Calculated properties

MACE-MPA-0 (machine-learned potential) predicts that La2Ni2In (space group P4/mbm) (+1.2% biaxial strain in the (100) plane) has an energy relative to the unstrained cell of 0.713 meV/atom and a mean in-plane stress, positive in tension of 0.579 GPa.
r2SCAN meta-GGA gives In2Al6Sb5As3 (space group P3m1) (-1% biaxial strain in the (0001) plane) an onset of strong absorption (10 per μm) of 2.516 eV, a reflectance at 589 nm of 33.62 %, a refractive index at 589 nm of 3.749, an extinction coefficient at 589 nm of 0.197, a refractive index at 193 nm of 1.084 and an extinction coefficient at 193 nm of 2.401.
PET-OMat-S (machine-learned potential) predicts that CuCoLu2O6 (space group R-3) has a lowest optical phonon at the zone centre (negative if imaginary) of 95.19 cm⁻¹.
SevenNet-l3i5 (machine-learned potential) predicts that AlCo3Ag3 (space group R3m) (remark: without LO-TO splitting) has a highest zone-center phonon frequency of 352 cm⁻¹.